DFT results

ZnInGaO4 (R3m), Re on Ga's site by r²SCAN with HSE06 band edges (remark: spin-orbit coupling matters here, and is left out; less sure for a partly filled d or f shell; the host's gap may be too narrow) → (+2/+1) CTL above the VBM 2.26 eV, (+2/+1) CTL below the CBM 0.77 eV, (+1/0) CTL above the VBM 2.78 eV, (+1/0) CTL below the CBM 0.24 eV
zincblende AlAs (F-43m), substitutional Sn impurity at the Al site by DD-RSH-CAM + a hydrogenic model with r²SCAN's band mass (remark: a lower state may be missing; this method missed its lab check) → (+1/0) CTL above the VBM 2.19 eV, (+1/0) CTL below the CBM 0.04 eV
ordered Ga0.25Al0.75P (P-43m), substitutional Mo impurity at the Al site, ordered phase of the alloy by HSE06 (remark: less sure for a partly filled d or f shell) → (+1/0) CTL above the VBM 1.27 eV, (+1/0) CTL below the CBM 1.03 eV, (0/-1) CTL above the VBM 2.02 eV, (0/-1) CTL below the CBM 0.28 eV
wurtzite BeO (P63mc), B on O's site by r²SCAN with HSE06 band edges (remark: may be too deep; the host's gap may be too narrow) → (0/-1) CTL above the VBM 5.55 eV, (0/-1) CTL below the CBM 4.02 eV
iron adatom on a free-standing trigonal-prismatic (2H) MoS2 monolayer by r²SCAN+rVV10 + SOC (remark: such values missed their lab check) → (+2/+1) CTL above the VBM -0.82 eV, (+2/+1) CTL below the CBM 2.55 eV, vacuum-referenced (+2/+1) charge transition level -6.94 eV, (+1/0) CTL above the VBM 0.90 eV, (+1/0) CTL below the CBM 0.83 eV, vacuum-referenced (+1/0) charge transition level -5.22 eV
adatom of W on the S face of free-standing Janus 2H-WSSe monolayer by rev-vdW-DF2 (remark: the same atoms are lower as another defect; such values missed their lab check) → (+1/0) CTL above the VBM 0.33 eV, (+1/0) CTL below the CBM 1.42 eV, vacuum-referenced (+1/0) charge transition level -5.31 eV, (0/-1) CTL above the VBM 1.55 eV, (0/-1) CTL below the CBM 0.19 eV, vacuum-referenced (0/-1) charge transition level -4.09 eV
monoclinic ZrO2 (P2_1/c), substitutional Si impurity at the Zr site, N↑ − N↓ equivalent to 1 μB at q = -1 and 0 μB at q = -2 by HSE06 → (-1/-2) CTL above the VBM 4.86 eV, (-1/-2) CTL below the CBM 0.43 eV
monoclinic HfO2 (P21/c), interstitial Ru, net spin 2 μB at charge +2 and 1 μB at charge +1 by r2SCAN (remark: the spin is unsure; this method missed its lab check) → (+2/+1) CTL above the VBM 1.99 eV, (+2/+1) CTL below the CBM 2.60 eV
free-standing 2H-WSe2 monolayer with an H interstitial inside the layer by rev-vdW-DF2 (remark: such values missed their lab check) → (+1/0) CTL above the VBM 1.03 eV, (+1/0) CTL below the CBM 0.56 eV, vacuum-referenced (+1/0) charge transition level -4.28 eV, (0/-1) CTL above the VBM 1.80 eV, (0/-1) CTL below the CBM -0.21 eV, vacuum-referenced (0/-1) charge transition level -3.51 eV
3C-SiC, substitutional S impurity at the C site by r²SCAN with HSE06 band edges → (+2/+1) CTL above the VBM 2.01 eV, (+2/+1) CTL below the CBM 0.22 eV
wurtzite GaN (P6_3mc), Ga vacancy defect adjacent to a substitutional Sc impurity at the Ga site, N↑ − N↓ equivalent to 1 μB at q = -2 and 0 μB at q = -3 by DD-r²SCAN → (-2/-3) CTL above the VBM 2.46 eV, (-2/-3) CTL below the CBM 1.23 eV
Al7BN8 (Cm), substitutional Ru impurity at the B site, ordered phase of the alloy by HSE06 (remark: less sure for a partly filled d or f shell; the host's gap may be too narrow) → (+2/+1) CTL above the VBM 0.61 eV, (+2/+1) CTL below the CBM 4.44 eV, (+1/0) CTL above the VBM 2.23 eV, (+1/0) CTL below the CBM 2.83 eV, (0/-1) CTL above the VBM 2.80 eV, (0/-1) CTL below the CBM 2.25 eV
sapphire (Al2O3), substitutional Sb impurity at the Al site by DD-RSH-CAM (remark: a charge may not be stable; the host's gap may be too wide) → (0/-1) CTL above the VBM 8.06 eV, (0/-1) CTL below the CBM 1.92 eV, (-1/-2) CTL above the VBM 8.14 eV, (-1/-2) CTL below the CBM 1.84 eV
wurtzite CdS, substitutional C impurity at the S site by r²SCAN+rVV10 with HSE06 band edges → (+3/+2) CTL above the VBM 0.39 eV, (+3/+2) CTL below the CBM 1.84 eV, (+2/0) CTL above the VBM 0.62 eV, (+2/0) CTL below the CBM 1.60 eV, (0/-1) CTL above the VBM 1.15 eV, (0/-1) CTL below the CBM 1.08 eV
diamond cubic Si (Fd-3m), As on Si's site next to a vacancy of Si, net spin 0 μB at charge +1 and 1 μB at charge 0 by r2SCAN (remark: this method missed its lab check) → (+1/0) CTL above the VBM 0.06 eV, (+1/0) CTL below the CBM 0.72 eV
cubic Y2O3 (Ia-3), interstitial B by G0W0@r²SCAN + r²SCAN relaxation energies (remark: a lower state may be missing; the host's gap may be too narrow; not converged with the cell's size; not checked against measurements) → (+1/0) CTL above the VBM 4.95 eV, (0/-1) CTL above the VBM 5.22 eV
zincblende InP (F-43m), substitutional Nb impurity at the In site by DD-RSH-CAM (remark: less sure for a partly filled d or f shell; a charge may not be stable) → (+2/+1) CTL above the VBM 0.25 eV, (+2/+1) CTL below the CBM 1.21 eV
wurtzite AlN, substitutional Si impurity at the N site, N↑ − N↓ equivalent to 2 μB at q = +3 and 3 μB at q = +2 by HSE06 (remark: one charge is never the lowest (negative U); the spin is unsure) → (+3/+2) CTL above the VBM 1.42 eV, (+3/+2) CTL below the CBM 4.17 eV
scandium interstitial in amorphous Al2O3, ensemble mean over amorphous models, lowest-energy site in each by r²SCAN+rVV10 on r²SCAN geometries (remark: not checked against measurements; a learned potential made the glass; charge or spin leaves the guest in some cells) → (+1/0) CTL above the VBM 4.29 eV
Ir on Pt's site in free-standing monolayer 1T-PtS2 by r²SCAN+rVV10 (remark: such values missed their lab check) → (+1/0) CTL above the VBM -0.15 eV, (+1/0) CTL below the CBM 2.21 eV, vacuum-referenced (+1/0) charge transition level -6.83 eV, (0/-1) CTL above the VBM 0.93 eV, (0/-1) CTL below the CBM 1.13 eV, vacuum-referenced (0/-1) charge transition level -5.75 eV
ordered Ge0.25Si0.75 (P-4m2), Ag in an interstitial position, ordered phase of the alloy by DD-RSH-CAM (remark: a lower state may be missing; a less sure level; may be too deep; less sure for a partly filled d or f shell; this method missed its lab check) → (+1/0) CTL above the VBM 0.83 eV, (+1/0) CTL below the CBM 0.06 eV
Pd substituting for W in free-standing monolayer 2H-WS2 by rev-vdW-DF2 (remark: such values missed their lab check) → (+1/0) CTL above the VBM 0.22 eV, (+1/0) CTL below the CBM 1.64 eV, vacuum-referenced (+1/0) charge transition level -5.71 eV, (0/-1) CTL above the VBM 1.38 eV, (0/-1) CTL below the CBM 0.49 eV, vacuum-referenced (0/-1) charge transition level -4.55 eV
rutile TiO2 (P42/mnm), interstitial Mg by HSE06 (remark: a lower state may be missing; the host's gap is unsure; this method missed its lab check) → (+2/+1) CTL above the VBM 3.28 eV, (+2/+1) CTL below the CBM 0.13 eV
substitutional Ga on the Sn site in a freestanding puckered SnS monolayer by r²SCAN+rVV10 (remark: such values missed their lab check) → (+1/-1) CTL above the VBM 0.99 eV, (+1/-1) CTL below the CBM 0.88 eV, vacuum-referenced (+1/-1) charge transition level -3.96 eV
beta-Si3N4, substitutional Re impurity at the Si site, N↑ − N↓ equivalent to 0 μB at q = -3 and 1 μB at q = -4 by r2SCAN (remark: one charge is never the lowest (negative U); an unsure charge correction; this method missed its lab check) → (-3/-4) CTL above the VBM 4.68 eV, (-3/-4) CTL below the CBM 0.31 eV
rocksalt MgO, substitutional Pb impurity at the Mg site, global-minimum configuration found for each charge state by r2SCAN (remark: not checked against measurements) → (+1/0) CTL above the VBM 2.36 eV, d(E_T − E_V)/dp, +1/0 level 27 meV/GPa, pressure derivative of the (+1/0) level depth below the conduction-band minimum 34 meV/GPa
P substituting for Te in free-standing monolayer 2H-WTe2 by r²SCAN+rVV10 + SOC (remark: such values missed their lab check) → (+1/0) CTL above the VBM -0.46 eV, (+1/0) CTL below the CBM 1.32 eV, vacuum-referenced (+1/0) charge transition level -5.05 eV, (0/-1) CTL above the VBM 0.16 eV, (0/-1) CTL below the CBM 0.70 eV, vacuum-referenced (0/-1) charge transition level -4.43 eV
rutile GeO2 (P4_2/mnm), O vacancy defect adjacent to an O vacancy defect, global-minimum configuration found for each charge state by HSE06 (remark: not checked against measurements) → (+1/0) CTL above the VBM 3.03 eV, d(E_T − E_V)/dp, +1/0 level -22 meV/GPa, pressure derivative of the (+1/0) level depth below the conduction-band minimum 75 meV/GPa
sulfur adatom on free-standing single-layer 1T-HfS2 by dielectric-dependent range-separated hybrid r²SCAN (remark: one charge is never the lowest in HSE06 (negative U); such values missed their lab check) → (+2/+1) CTL above the VBM 0.64 eV, (+2/+1) CTL below the CBM 2.42 eV, vacuum-referenced (+2/+1) charge transition level -6.86 eV, (+1/0) CTL above the VBM 0.53 eV, (+1/0) CTL below the CBM 2.53 eV, vacuum-referenced (+1/0) charge transition level -6.97 eV
Sb_Ga defect in a free-standing GaSe monolayer by r²SCAN+rVV10 (remark: such values missed their lab check) → (+2/+1) CTL above the VBM -0.01 eV, (+2/+1) CTL below the CBM 2.60 eV, vacuum-referenced (+2/+1) charge transition level -6.09 eV, (+1/0) CTL above the VBM 0.64 eV, (+1/0) CTL below the CBM 1.95 eV, vacuum-referenced (+1/0) charge transition level -5.44 eV
Zn on Ga's site in free-standing monolayer GaTe by r²SCAN+rVV10 + SOC (remark: such values missed their lab check) → (+1/0) CTL above the VBM -0.21 eV, (+1/0) CTL below the CBM 1.92 eV, vacuum-referenced (+1/0) charge transition level -5.62 eV, (0/-1) CTL above the VBM 0.58 eV, (0/-1) CTL below the CBM 1.13 eV, vacuum-referenced (0/-1) charge transition level -4.83 eV
alpha-quartz SiO2, substitutional Be impurity at the Si site, global-minimum configuration found for each charge state by HSE06 (remark: the spin is unsure; not checked against measurements) → (0/-1) CTL above the VBM 2.26 eV